Ti2GeN (R-3m) was studied in PET-MAD-S 1.6 (machine-learned potential) (remark: without LO-TO splitting), where its highest zone-center phonon equals 582 cm⁻¹.